Computed values

Calculations on a copper(I) bromide (100)/argon(100) stack with r2SCAN+rVV10 with HSE06 band edges yield a valence band offset of the film with respect to the substrate of 5.23 eV and a conduction band offset of the film with respect to the substrate of -3.00 eV.